Computed values

[PBEsol] tetragonal Ir12TiHf3 (space group P4/mmm), neutral Ir vacancy defect (VIr) (site 1 of 5), 32-atom cell: density of states within about 0.4 eV of the Fermi level = 0.770 states/eV per atom
[PBEsol] monoclinic SnInAu (space group Cm): lattice constant a = 8.044 Å, lattice constant b = 4.642 Å, lattice constant c = 15.67 Å